When Zn5Se2Te3 in Cm is calculated with PBE, the avg. NN distance at the Zn site (4 neighbors) is 2.602 Å.